First-principles data

Task: estimate the DFT-r2SCAN result for Zr4Nb2C3S3 (space group #15).
Answer: ⟨q_Bader⟩(Zr) 1.81 e, ⟨q_Bader⟩(Nb) 1.52 e, ⟨q_Bader⟩(C) -2.08 e and ⟨q_Bader⟩(S) -1.35 e

Q: What does r2SCAN+U give for KPuBr5 (space group #15)?
A: The ⟨q_Bader⟩(K) is 0.88 e, the ⟨q_Bader⟩(Pu) is 2.11 e and the ⟨q_Bader⟩(Br) is -0.60 e.

Task: estimate the r2SCAN+U result for BaV2F6 (space group #162).
Answer: ⟨q_Bader⟩(Ba) 1.76 e, ⟨q_Bader⟩(V) 1.61 e and ⟨q_Bader⟩(F) -0.83 e

Q: What does DFT-r2SCAN give for Ca3VN3 (space group #63)?
A: The ⟨q_Bader⟩(Ca) is 1.43 e, the ⟨q_Bader⟩(V) is 1.07 e and the ⟨q_Bader⟩(N) is -1.79 e.

Q: What does DFT-r2SCAN give for Y2HfIr4Ga3 (space group #115)?
A: The ⟨q_Bader⟩(Y) is 1.84 e, the ⟨q_Bader⟩(Hf) is 1.64 e, the ⟨q_Bader⟩(Ir) is -1.54 e and the ⟨q_Bader⟩(Ga) is 0.27 e.

Task: estimate the DFT-r2SCAN result for Pr6Fe13Tl (space group I4/mcm).
Answer: ⟨q_Bader⟩(Pr) 1.05 e, ⟨q_Bader⟩(Fe) -0.33 e and ⟨q_Bader⟩(Tl) -2.03 e

Q: What does r2SCAN+rVV10 give for CsCe2CuSeS3 (space group #63)?
A: The ⟨q_Bader⟩(Cs) is 0.79 e, the ⟨q_Bader⟩(Ce) is 1.83 e, the ⟨q_Bader⟩(Cu) is 0.47 e, the ⟨q_Bader⟩(Se) is -1.30 e and the ⟨q_Bader⟩(S) is -1.21 e.

Q: What does DFT-r2SCAN give for CuAgAu14 (space group Amm2)?
A: The ⟨q_Bader⟩(Cu) is 0.39 e, the ⟨q_Bader⟩(Ag) is 0.26 e and the ⟨q_Bader⟩(Au) is -0.05 e.

Q: What does DFT-r2SCAN give for Ni15Al4Sb (space group #123)?
A: The ⟨q_Bader⟩(Ni) is -0.57 e, the ⟨q_Bader⟩(Al) is 2.03 e and the ⟨q_Bader⟩(Sb) is 0.37 e.

Task: estimate the DFT-r2SCAN result for RhPtCuGa (space group #216).
Answer: ⟨q_Bader⟩(Rh) -0.33 e, ⟨q_Bader⟩(Pt) -0.77 e, ⟨q_Bader⟩(Cu) 0.31 e and ⟨q_Bader⟩(Ga) 0.80 e

Task: estimate the r2SCAN+U result for rhombohedral perovskite LaCoO3.
Answer: ⟨q_Bader⟩(Co) 1.56 e and ⟨q_Bader⟩(O) -1.24 e

Q: What does DFT-r2SCAN give for MgTe6O13 (space group #148)?
A: The ⟨q_Bader⟩(Mg) is 1.78 e, the ⟨q_Bader⟩(Te) is 2.43 e and the ⟨q_Bader⟩(O) is -1.26 e.

Q: What does DFT-r2SCAN give for Sc2Pt9Au (space group #123)?
A: The ⟨q_Bader⟩(Sc) is 1.71 e, the ⟨q_Bader⟩(Pt) is -0.38 e and the ⟨q_Bader⟩(Au) is 0.01 e.

Task: estimate the DFT-r2SCAN result for Sc2AgAu2Zn3 (space group #115).
Answer: ⟨q_Bader⟩(Sc) 1.60 e, ⟨q_Bader⟩(Ag) -0.54 e, ⟨q_Bader⟩(Au) -1.34 e and ⟨q_Bader⟩(Zn) 0.01 e

Q: What does DFT-r2SCAN give for MgZr2C (space group #160)?
A: The ⟨q_Bader⟩(Mg) is 0.46 e and the ⟨q_Bader⟩(C) is -2.39 e.

Task: estimate the r2SCAN+rVV10 result for CsGdCdTe3 (space group #63).
Answer: ⟨q_Bader⟩(Cs) 0.79 e, ⟨q_Bader⟩(Gd) 1.77 e, ⟨q_Bader⟩(Cd) 0.48 e and ⟨q_Bader⟩(Te) -1.01 e